Crystal, Space group, Case, Theory, Remark, Electron affinity (EA) [eV]
SnTiO3, P21/m, "(010) surface, 5.6 Å film", MS1, -, 2.68
Ba2PI, R-3m, "(11-20) surface, 7.0 Å film", vdW-DF-C09, -, 1.62
YSc2N3, Cmcm, "(100) slab, 11.4 Å thin film", HSE, -, 2.02
In2Ga4Te3Se3, Cm, "2D sheet, 2-layer-thick film", r2SCAN+D3(BJ), doubtful, 4.05
rock-salt strontium polonide, -, "(110) slab, 11.9 Å thin film", r²SCAN, -, 2.61
Sn2PtSe6, P-31m, "2D sheet, 4-layer-thick film", HSEsol, -, 4.65
In2AsSb, Pmc21, "(110) slab, 15.4 Å thin film", TM, -, 4.16
SnSSe, -, "neutral Sn monovacancy (next to 4 S and 2 Se) in a sheet, 24 atoms per supercell", r²SCAN, -, 5.26
β-UCdO4, -, "(010) slab, 14.1 Å thin film", GGA-PBEsol, -, 4.88
β-sodium metagallate, -, "(010) slab, 7.2 Å thin film", r2SCAN+rVV10, -, 3.09
scandium orthoaluminate perovskite, Pnma, "(100) slab, 5.2 Å thin film", DFT-LDA, -, 3.16
Ba2AgAuAs2, P-6m2, "(11-20) surface, 6.8 Å film", r2SCAN+SOC, -, 3.48